DFT results

Formula & Symmetry & Case & Method & Result \\
\hline
alpha-SnSe & Pnma, #62 & (100) plane strained biaxially by -2.4% & rev-vdW-DF2 & maximum distance from Sn to its first-shell neighbors 2.824 angstrom; lattice strain perpendicular to the (100) planes 1.056 % \\
ordered Sn$_{0.5}$Ge$_{0.5}$ & Pmna, #53 & (001) plane strained biaxially by -0.5% & r²SCAN & maximum distance from Sn to its first-shell neighbors 2.815 angstrom; lattice strain perpendicular to the (001) planes 0.432 % \\